Task: estimate the r²SCAN with HSE06 band edges result for a vacancy on the oxygen sublattice (V_O) in SrCu2O2 (space group I41/amd) (under the most favorable growth conditions for the defect) (remark: further charges may be stable).
Answer: midgap formation energy 2.59 eV

Task: estimate the r²SCAN with HSE06 band edges result for a lithium-for-magnesium substitution (Li_Mg) in chalcopyrite magnesium germanium diarsenide (under the most favorable growth conditions for the defect).
Answer: midgap formation energy 0.51 eV

Task: estimate the r²SCAN with HSE06 band edges result for a fluorine-for-sulfur substitution (F_S) in Cu2ZnSiTe3S (space group Cm) (under the most favorable growth conditions for the defect).
Answer: midgap formation energy 1.83 eV

Q: What does r²SCAN+rVV10 with HSE06 band edges give for a fluorine-for-selenium substitution (F_Se) in Cd2TeSe (space group P-4m2) (under the most favorable growth conditions for the defect)?
A: The midgap formation energy is 0.88 eV.

Task: estimate the r²SCAN with HSE06 band edges result for a fluorine-for-oxygen substitution (F_O) in RbTmP4O12 (space group P21/c) (Wyckoff position 4e (0.37, 0.03, 0.34), at the chemical potential limit most favorable to the defect).
Answer: midgap formation energy 1.01 eV

Task: estimate the r²SCAN with HSE06 band edges result for a phosphorus-for-silicon substitution (P_Si) in AgCuCdSiS4 (space group I-4) (under the most favorable growth conditions for the defect) (remark: further charges may be stable).
Answer: midgap formation energy 0.72 eV

Task: estimate the r²SCAN with HSE06 band edges result for a chlorine-for-oxygen substitution (Cl_O) in BaZn(CO3)F2 (space group P63/m) (under the most favorable growth conditions for the defect) (remark: further charges may be stable).
Answer: midgap formation energy 3.35 eV

Task: estimate the r²SCAN with HSE06 band edges result for a holmium-for-indium substitution (Ho_In) in CuIn2PS2 (space group I-4m2) (under the most favorable growth conditions for the defect).
Answer: midgap formation energy 1.44 eV

Q: What does r²SCAN+rVV10 with HSE06 band edges give for a nitrogen-for-selenium substitution (N_Se) in CdZnSe2 (space group Cm) (2a (0.67, 0, 0.53), allowed μi giving the lowest defect ΔHf)?
A: The midgap formation energy is 2.27 eV.

Task: estimate the r²SCAN with HSE06 band edges result for hydrogen at an interstitial site (H_i) in Ag2HgGeS4 (space group I-42m) (under the most favorable growth conditions for the defect).
Answer: midgap formation energy 0.82 eV

Q: What does r²SCAN+rVV10 with HSE06 band edges give for interstitial selenium (Se_i) in K4GeSe4 (space group P-43n) (under the most favorable growth conditions for the defect)?
A: The midgap formation energy is 1.09 eV.

Q: What does r²SCAN with HSE06 band edges give for interstitial scandium (Sc_i) in 2H-copper scandium oxide (space group P63/mmc) (under the most favorable growth conditions for the defect) (remark: further charges may be stable)?
A: The midgap formation energy is 7.34 eV.

Task: estimate the r²SCAN with HSE06 band edges result for a magnesium-for-gallium substitution (Mg_Ga) in Ga3Al2P3S3 (space group Pmm2) (lattice site 2h, frac. coords 0.5 0.17 0.49, in the growth limit where the defect forms most readily).
Answer: midgap formation energy 1.19 eV

Q: What does r²SCAN+rVV10 with HSE06 band edges give for a vacancy on the barium sublattice (V_Ba) in BaSc2Te4 (space group Pnma) (under the most favorable growth conditions for the defect)?
A: The midgap formation energy is 0.18 eV.

Task: estimate the r²SCAN with HSE06 band edges result for O on Sb's site in Nb2Ir2GaSb (space group I-42d) (in the growth that favours it most) (remark: further charges may be stable).
Answer: midgap formation energy 5.47 eV

Q: What does r²SCAN with HSE06 band edges give for a vacancy on the oxygen sublattice (V_O) in Sc2In4O9 (space group P-3c1) (at (0.04, 0.36, 0.92), Wyckoff 12g, synthesis conditions most conducive to this defect) (remark: further charges may be stable)?
A: The midgap formation energy is 0.39 eV.